Computed values

r2SCAN predicts that MgAu<sub>3</sub>Ga<sub>2</sub> (space group P-3m1, #164) has a total magnetic moment per atom of 0.00 μB/atom.
r2SCAN predicts that Sr<sub>3</sub>GeBr<sub>2</sub> (space group C2/m, #12) has a total magnetic moment per atom of 0.00 μB/atom.
r2SCAN gives BaGa(BO<sub>3</sub>)F<sub>2</sub> (space group P6<sub>3</sub>/m, #176) a total magnetic moment per atom of 0.00 μB/atom.
HSE06 predicts that Ni2SiO4 (space group Fd-3m) has a total magnetic moment per atom of 0.00 μB/atom.
r2SCAN predicts that CaV<sub>2</sub>O<sub>6</sub> (space group C2/m, #12) has a total magnetic moment per atom of 0.00 μB/atom.
r2SCAN gives La<sub>2</sub>Hf<sub>2</sub>O<sub>7</sub> (space group Ama2, #40) a total magnetic moment per atom of 0.00 μB/atom.
r2SCAN predicts that V9Fe3Ga4 (space group Pm) (remark: the magnetic order is undecided) has a total magnetic moment per atom of 0.08 μB/atom.
r2SCAN gives GdNi<sub>4</sub>Cd (space group F-43m, #216) a total magnetic moment per atom of 1.04 μB/atom.
r2SCAN+rVV10 gives Rb<sub>2</sub>SnCl<sub>6</sub> (space group Fm-3m, #225) a total magnetic moment per atom of 0.00 μB/atom.
r2SCAN predicts that LiSrGe<sub>2</sub> (space group Pnma, #62) has a total magnetic moment per atom of 0.00 μB/atom.
r2SCAN gives CaSeO4 (space group Pnma) a total magnetic moment per atom of 0.00 μB/atom.
r2SCAN+rVV10 predicts that NaBeAs (space group P6<sub>3</sub>/mmc, #194) has a total magnetic moment per atom of 0.00 μB/atom.
r2SCAN gives YZr<sub>2</sub>N<sub>3</sub> (space group P-3m1, #164) a total magnetic moment per atom of 0.00 μB/atom.
r2SCAN+rVV10 gives Ag<sub>3</sub>AsSe<sub>4</sub> (space group Pmn2<sub>1</sub>, #31) a total magnetic moment per atom of 0.00 μB/atom.
r2SCAN predicts that Ca<sub>2</sub>ZrSi<sub>4</sub>O<sub>12</sub> (space group P2<sub>1</sub>/m, #11) has a total magnetic moment per atom of 0.00 μB/atom.
r2SCAN gives MnPt<sub>8</sub> (space group I4/mmm, #139) a total magnetic moment per atom of 0.62 μB/atom.